Simulation summary

At the GGA-PBEsol level, tetragonal Sc2ReO5 (space group P4/n) (with the lattice vectors of Y2ReO5) shows a theoretical band gap of 0.92 eV.